First-principles data

According to BEEF-vdW, Na substituting for Sr (site 2 of 2) in Sr4RuGaO8 (Cmmm) (25% Na) (remark: not the ground state) has a net spin magnetic moment per cell of 2 μ_B and a largest local magnetic moment (spin contribution) of 1.352 μ_B. At the DFT-HSE06 level, Mg3La (0001) (P63/mmc) (7.9 Å film) shows a computed E_gap of 0.00 eV. In experiments on bulk Mg3La (Fm-3m), the band gap is 0 eV (a metal, no gap). According to DFT-r2SCAN, Cd substituting for Mg in Mg2LaZn3 (P6/mmm) (1 in 12) has a density of states within about 0.4 eV of the Fermi energy of 0.402 states/eV per atom. According to DFT-r2SCAN, Va_Cr^0 in V2Cr2GaSe8 (Imm2) (26-atom cell, from the pure elements) has a ΔEf of 3.35 eV. At the DFT-PBEsol level, Fe2CoB2 (101) (P4/mbm) (7.6 Å film) shows a computed E_gap of 0.00 eV. According to DFT-HSE06, Pt8Al2Si (P-1) has a density of states within about 0.4 eV of the Fermi energy of 0.319 states/eV per atom. According to DFT-r2SCAN, CdO (I4/mcm) (remark: doubtful: the gap is so narrow that the bands may be crossed or inverted) has a computed E_gap of 0.10 eV. Experiment gives CdO (Fm-3m) an optical gap of 2.29 eV (polycrystal, direct, Burstein-shifted, electron concentration 0.9 to 1.6e20 cm-3, photocurrent quantum yield spectra). According to GAM, Ba2CdP2 (110) (Cmc21) (12.9 Å film) has an electron affinity of 1.86 eV. According to DFT-r2SCAN, the (10-10) surface of FeCo3Ni8 (P-31m) (3.7 Å film) has a computed E_gap of 0.00 eV. According to DFT-PBEsol, Pd2CuIn (11-20) (P3m1) (7.3 Å film) has a density of states within about 0.2 eV of the Fermi energy of 0.587 states/eV per atom. At the DFT-PBEsol level, a neutral C interstitial in ZrBi (P213) (32-atom cell) shows a density of states within about 0.4 eV of the Fermi energy of 0.469 states/eV per atom. At the HSE06+D3(BJ) level, a 2D slab of TiVPtSe6 (Cm) (1 layer) (remark: doubtful: it includes the strain energy of another functional's geometry) shows a formation energy per atom of -0.63 eV atom⁻¹.